First-principles data

Crystal  Symmetry  Functional  Remark  Magnetization M [μB per atom]
Li1 Na2 Sb1  P63/mmc  r²SCANh  -  0.0
zinc-blende SrO  F-43m  r2SCAN meta-GGA  -  0.0
B1 Be1 W1  P4/nmm  r2SCAN meta-GGA  -  0.0
As1 Bi1 Fr2 Sr2  Pmma  r²SCAN+rVV10  -  0.0
C2 Ru1 Th2  I4/mmm  r2SCAN meta-GGA  -  0.0
Ag1 Pd1 Pt2  R-3m  r2SCAN meta-GGA  -  0.2
ThS  Fm-3m  GGA-PBE  -  0.0
Be4Si2O7(OH)2·H2O  Imm2  r²SCAN+rVV10  -  0.0
CrVO4  I41md  GGA-PBE  -  0.5
Li1 Mn1 O6 Si2  C2/c  r²SCAN+U  -  0.0
Lu2YH4  R-3m  r2SCAN meta-GGA  -  0.0
F6 P1 Tl1  R-3m  r²SCAN+rVV10  -  0.0
K1 Li1 Pt1  P63/mmc  r2SCAN meta-GGA  -  0.0
CsAgTe  P63/mmc  r2SCAN meta-GGA  -  0.0
Al1 Ca1 F6 Li1  P312  HSE06 hybrid DFT  -  0.0
Eu1 Li1 Sb1  P63/mmc  r2SCAN meta-GGA  -  2.3
Cu2 Li1 Si1  Fm-3m  r2SCAN meta-GGA  -  0.0
Co1 O4 Sb2  P42/mbc  r²SCAN+U  -  0.0
Li2 Se1  F-43m  r2SCAN meta-GGA  -  0.0
B2 C1 Ni2 U1  I4/mmm  r2SCAN meta-GGA  -  0.0
RbYSe2  P63/mmc  r2SCAN meta-GGA  -  0.0
As1 Fe1 Ti1  Pnma  GGA-PBE  -  0.0
Ti2IrSi2  C2/m  r2SCAN meta-GGA  -  0.0
CeOs2B2  Fddd  r2SCAN meta-GGA  -  0.1
Co1 Ni5 Sn4 Zr4  P-42m  GGA-PBEsol  -  0.0
Ga2 O4 Pb1  Ama2  GGA-PBE  -  0.0
C1 Ca1 O6 S1  C2  HSE06 hybrid DFT  -  0.0
Br4 Cu1 Na2  C2/m  r2SCAN meta-GGA  -  0.0
Co3 Mg1 Ni1 O8  R-3m  r2SCAN meta-GGA  the magnetic order is undecided  0.1
perovskite SrSnO3  Pnma  r²SCANh  -  0.0
Ca3 Co3 Fe2 O12  Pm  r²SCAN+U  -  0.3
Cd1 Cu2 Se6  P21/c  r2SCAN meta-GGA  -  0.0